{"compound": "LiFe₂ZnAs₂", "space_group": "P4mm, #99", "method": "GGA-PBE", "lattice parameter a [angstrom]": 3.882, "lattice constant c [angstrom]": 5.719}
{"compound": "FeNiB(010)", "space_group": "Ima2, #46", "system": "10.0 Å thick film", "method": "MACE-MPA-0 (machine-learned potential)", "surface energy σ [J/m²]": 3.05}
{"compound": "MoReS₄", "space_group": "C2/m, #12", "system": "2D slab, 1-layer", "method": "PBE+D3(BJ)", "ΔEf [eV atom⁻¹]": -0.60}
{"compound": "In₂Al₄As₃P₃", "space_group": "P3m1, #156", "method": "PET-OMat-S (machine-learned potential)", "Hill-averaged shear modulus GH [GPa]": 34.37, "E_Hill [GPa]": 87.75, "C11 [GPa]": 111.9, "C12 [GPa]": 44.35, "C13 [GPa]": 36.04, "C33 [GPa]": 133.3}
{"compound": "HfGe2", "space_group": "Cmcm", "system": "(001) surface, 3.8 Å film", "method": "vdW-DF", "remark": "doubtful", "density of states N(E) averaged over approximately EF ± 0.2 eV [states/eV per atom]": 0.778}
{"compound": "TaRhTe₂S₂", "system": "2D slab", "method": "RPBE", "remark": "doubtful: it includes the strain energy of another functional's geometry", "ΔEf [eV atom⁻¹]": -0.63}
{"compound": "PtNiGe2", "space_group": "P21/m", "system": "(010) surface, 5.5 Å film", "method": "GGA-PBE", "vacuum work function [eV]": 4.62}
{"compound": "grossite CaAl₄O₇", "method": "GGA-PBE", "ΔEf [eV atom⁻¹]": -3.03, "measured": "formation enthalpy = -950.7 kcal/mol (298 K)"}
{"compound": "hexagonal CuS", "system": "Br(S) defect (4-fold site), 16.7% Br doping", "method": "r²SCAN", "remark": "doubtful", "density of states N(E) averaged over approximately EF ± 0.4 eV [states/eV per atom]": 0.562}
{"compound": "spinel CuTi₂S₄", "method": "GGA-PBEsol", "remark": "doubtful", "density of states N(E) averaged over approximately EF ± 0.4 eV [states/eV per atom]": 0.476}
{"compound": "ScRh3B", "space_group": "Pm-3m", "method": "rSCAN", "density of states N(E) averaged over approximately EF ± 0.4 eV [states/eV per atom]": 0.512}
{"compound": "AuCuGe₂(10-10)", "space_group": "P-3m1, #164", "system": "13.7 Å thick film", "method": "PET-OMAD-S (machine-learned potential)", "surface energy σ [J/m²]": 0.81}